First-principles data

| Formula | Space group | Case | Method | Remark | Result |
|---|---|---|---|---|---|
| hexagonal CoNiSi | P63/mmc | - | revPBE | - | density of states at the Fermi level 0.584 states/eV per atom; spin polarisation near the Fermi level -20.08 %; largest spin moment on one atom 0.355 μB |
| Al | - | - | r2SCAN | - | density of states at the Fermi level 0.394 states/eV per atom; mean Fermi velocity 14.82 10⁵ m/s |
| orthorhombic SnZnTe2 | Pmmn | at 4 GPa | rev-vdW-DF2 | - | density of states at the Fermi level 0.344 states/eV per atom |
| tetragonal HfZr3N4 | P4/mmm | - | LDA | - | density of states at the Fermi level 0.313 states/eV per atom |
| cubic NbC | Fm-3m | on the lattice of ZrC | PBEsol | - | density of states at the Fermi level 0.436 states/eV per atom; mean Fermi velocity 7.163 10⁵ m/s |
| Heusler MgNi2In | Fm-3m | - | AM05 | - | density of states at the Fermi level 0.568 states/eV per atom; mean Fermi velocity 6.130 10⁵ m/s |
| rhombohedral NiZnTe2 | R3m | - | r2SCAN | - | density of states at the Fermi level 0.707 states/eV per atom; mean Fermi velocity 5.184 10⁵ m/s |
| SnGeTe2 | Pmn21 | at 4 GPa | r2SCAN | - | density of states at the Fermi level 0.063 states/eV per atom |
| tetragonal Ti5CN4 | I4/m | - | PBEsol | - | density of states at the Fermi level 0.376 states/eV per atom |
| WMoTe4 | - | free-standing 2D crystal, +2% uniaxial strain along a shortest lattice vector, other dimensions held | PBEsol | - | density of states at the Fermi level 0.144 states/eV per atom; energy relative to the unstrained cell 3.577 meV/atom; uniaxial stress, positive in tension 1.600 N/m |
| trigonal In2AlTe2S2 | P3m1 | at 4.5 GPa | r2SCAN+D3(BJ) | - | density of states at the Fermi level 0.463 states/eV per atom |
| tetragonal In2SbBi | P4mm | at 3 GPa | revPBE | doubtful | density of states at the Fermi level 0.333 states/eV per atom; mean Fermi velocity 6.987 10⁵ m/s |